At the RPBE level, substitutional Mn at the Al site of the Σ5 (210)[001] symmetric tilt grain boundary in CsCl-type RuAl (one solute atom per 1.19 nm²) (remark: not checked against measurements) shows an E_seg at the most stable segregation site, relative to a substitutional site in bulk RuAl (negative if bound) of -0.01 eV.